Computed values

When the (10-10) surface of PtAg (P-3m1) (9.6 Å film) is calculated with r2SCAN+SOC (remark: doubtful: the cells may differ in a second way, such as a distortion that only some of them made, so their differences needn't come from the stated change), the electronic density of states near the Fermi level (within about 0.2 eV) is 0.686 states/eV per atom.

When the (110) facet of Y₄ZnAl₃ (P4/mmm) (t_film = 5.0 Å) is calculated with HSE (remark: doubtful: it includes the strain energy of another functional's geometry), the γ_surf is 1.12 J/m².

We ran GGA-PBEsol on MgZn₃O₄ (C2/m) and found that its mean atomic volume is 12.4 Å³ per atom.

When magnesium on the selenium site (site 3 of 3) in HfSe₃ (hafnium triselenide) (P2₁/m) (1/24 substitution) is calculated with rVV10, the electronic density of states near the Fermi level (within about 0.4 eV) is 0.233 states/eV per atom.